Simulation summary

Formula & Symmetry & Functional & Result \\
\hline
monoclinic Al1 O6 Sc1 Y2 & P2$_{1}$/c, No. 14 & r2SCAN & root-mean-square displacement of yttrium atoms along a at 298 K 0.066 angstrom; RMS atomic displacement (Y, b axis, 298 K) 0.061 angstrom; r.m.s. amplitude of thermal vibration of Y along the c-axis at T = 298 K 0.067 angstrom; root-mean-square displacement of scandium atoms along a at 298 K 0.059 angstrom; RMS atomic displacement (Sc, b axis, 298 K) 0.059 angstrom; r.m.s. amplitude of thermal vibration of Sc along the c-axis at T = 298 K 0.059 angstrom \\
monoclinic K4 Na2 O6 Te1 & P2$_{1}$/c, No. 14 & r2SCAN & root-mean-square displacement of potassium atoms along a at 298 K 0.113 angstrom; RMS atomic displacement (K, b axis, 298 K) 0.150 angstrom; r.m.s. amplitude of thermal vibration of K along the c-axis at T = 298 K 0.112 angstrom; root-mean-square displacement of sodium atoms along a at 298 K 0.148 angstrom; RMS atomic displacement (Na, b axis, 298 K) 0.134 angstrom; r.m.s. amplitude of thermal vibration of Na along the c-axis at T = 298 K 0.158 angstrom \\
tetragonal O25 Ta9 V1 & I$\bar{4}$, No. 82 & r2SCAN & r.m.s. amplitude of thermal vibration of Ta along the c-axis at T = 298 K 0.059 angstrom; 298 K rms displacement ⟨u_⊥c²⟩^(1/2) of tantalum atoms 0.063 angstrom; r.m.s. amplitude of thermal vibration of V along the c-axis at T = 298 K 0.078 angstrom; 298 K rms displacement ⟨u_⊥c²⟩^(1/2) of vanadium atoms 0.061 angstrom; r.m.s. amplitude of thermal vibration of O along the c-axis at T = 298 K 0.094 angstrom; 298 K rms displacement ⟨u_⊥c²⟩^(1/2) of oxygen atoms 0.089 angstrom \\
monoclinic Cs3 Ga1 Se3 & P2$_{1}$/c, No. 14 & r2SCAN+rVV10 & root-mean-square displacement of selenium atoms along a at 298 K 0.158 angstrom; RMS atomic displacement (Se, b axis, 298 K) 0.165 angstrom; r.m.s. amplitude of thermal vibration of Se along the c-axis at T = 298 K 0.153 angstrom \\
triclinic gadolinium pyrosilicate & - & r2SCAN & root-mean-square displacement of oxygen atoms along a at 298 K 0.089 angstrom; RMS atomic displacement (O, b axis, 298 K) 0.086 angstrom; r.m.s. amplitude of thermal vibration of O along the c-axis at T = 298 K 0.089 angstrom \\
BaCdP2O7 & P-1 & r2SCAN & root-mean-square displacement of phosphorus atoms along a at 298 K 0.082 angstrom; RMS atomic displacement (P, b axis, 298 K) 0.082 angstrom; r.m.s. amplitude of thermal vibration of P along the c-axis at T = 298 K 0.081 angstrom; root-mean-square displacement of oxygen atoms along a at 298 K 0.107 angstrom; RMS atomic displacement (O, b axis, 298 K) 0.106 angstrom; r.m.s. amplitude of thermal vibration of O along the c-axis at T = 298 K 0.101 angstrom \\
monoclinic Ga3 In1 O6 & Cm, No. 8 & r2SCAN & root-mean-square displacement of indium atoms along a at 298 K 0.073 angstrom; RMS atomic displacement (In, b axis, 298 K) 0.063 angstrom; r.m.s. amplitude of thermal vibration of In along the c-axis at T = 298 K 0.068 angstrom; root-mean-square displacement of gallium atoms along a at 298 K 0.078 angstrom; RMS atomic displacement (Ga, b axis, 298 K) 0.067 angstrom; r.m.s. amplitude of thermal vibration of Ga along the c-axis at T = 298 K 0.093 angstrom \\
orthorhombic Co1 La1 O4 Sr1 & Cmcm, No. 63 & r2SCAN+U & root-mean-square displacement of strontium atoms along a at 298 K 0.070 angstrom; RMS atomic displacement (Sr, b axis, 298 K) 0.062 angstrom; r.m.s. amplitude of thermal vibration of Sr along the c-axis at T = 298 K 0.071 angstrom; root-mean-square displacement of lanthanum atoms along a at 298 K 0.068 angstrom; RMS atomic displacement (La, b axis, 298 K) 0.057 angstrom; r.m.s. amplitude of thermal vibration of La along the c-axis at T = 298 K 0.067 angstrom \\
tetragonal Al4 Mn1 Se8 Zn1 & P$\bar{4}$, No. 81 & r2SCAN+rVV10 & r.m.s. amplitude of thermal vibration of Zn along the c-axis at T = 298 K 0.120 angstrom; 298 K rms displacement ⟨u_⊥c²⟩^(1/2) of zinc atoms 0.111 angstrom; r.m.s. amplitude of thermal vibration of Mn along the c-axis at T = 298 K 0.124 angstrom; 298 K rms displacement ⟨u_⊥c²⟩^(1/2) of manganese atoms 0.112 angstrom; r.m.s. amplitude of thermal vibration of Al along the c-axis at T = 298 K 0.100 angstrom; 298 K rms displacement ⟨u_⊥c²⟩^(1/2) of aluminum atoms 0.102 angstrom \\
tetragonal Br2 Cu1 O2 Sr2 & I4/mmm, No. 139 & r2SCAN+rVV10 & r.m.s. amplitude of thermal vibration of Br along the c-axis at T = 298 K 0.111 angstrom; 298 K rms displacement ⟨u_⊥c²⟩^(1/2) of bromine atoms 0.099 angstrom \\
triclinic Co1 O14 S2 Tb2 Te2 & P$\bar{1}$, No. 2 & r2SCAN+U & root-mean-square displacement of oxygen atoms along a at 298 K 0.114 angstrom; RMS atomic displacement (O, b axis, 298 K) 0.109 angstrom; r.m.s. amplitude of thermal vibration of O along the c-axis at T = 298 K 0.105 angstrom \\
orthorhombic In1 Sc1 Te3 & Cmc2$_{1}$, No. 36 & r2SCAN+rVV10 & root-mean-square displacement of tellurium atoms along a at 298 K 0.116 angstrom; RMS atomic displacement (Te, b axis, 298 K) 0.126 angstrom; r.m.s. amplitude of thermal vibration of Te along the c-axis at T = 298 K 0.124 angstrom \\